Computed values

| formula | symmetry | case | theory | remark | result |
|---|---|---|---|---|---|
| AlSnV$_{6}$ | Pm$\bar{3}$, cubic | - | PBEsol+DMFT | - | maximum dynamically screened moment of a d shell in the paramagnetic state 0.448 μB; largest instantaneous d-electron local moment 1.952 μB |
| (010) Ag$_{2}$In surface | Pnma, orthorhombic | d$_{slab}$ = 8.4 Å | r2SCAN+SOC | - | work function φ 4.20 eV |
| KTe$_{4}$Y | P4/nbm, tetragonal | - | PET-OMat-S (machine-learned potential) | - | elastic stiffness coefficient c$_{44}$ 8.89 GPa; maximum zone-centre vibrational frequency of the computational cell 172.5 cm⁻¹; ν$_{VRH}$ 0.257; longitudinal sound speed in the polycrystalline material 3.000 km/s; polycrystalline transverse sound velocity 1.715 km/s; Debye temperature (elastic) 173.4 K |
| sodalite-type C4A3 | - | Rh incorporated on the Al sublattice (RhAl), 1 of 12 replaced | r2SCAN+D3(BJ) | - | net spin magnetic moment per cell 2 μB; largest local spin magnetic moment μ$_{spin}$ 1.158 μB |
| wurtzite beryllium monoxide | P6$_{3}$mc, hexagonal | Ge incorporated on the O sublattice (GeO), 1 of 24 replaced | DFT-HSE06 | doubtful: two programs disagree under PBEsol | largest local spin magnetic moment μ$_{spin}$ 0.775 μB |
| ZrNiGe | P63mc | - | DFT-PBEsol | - | minimum optical phonon frequency ω$_{min}$ at the Γ point (imaginary modes negative) 138.3 cm⁻¹ |
| HfNi2Si2 | I4/mmm | Mn substituting for Ni, 1 in 10 | DFT-r2SCAN | - | DOS near E$_{F}$ (about ±0.4 eV) 0.508 states/eV per atom |
| (110) AsPSr$_{2}$Zn surface | Cmc2$_{1}$, orthorhombic | d$_{slab}$ = 4.1 Å | optB88-vdW | - | ionization potential 3.39 eV |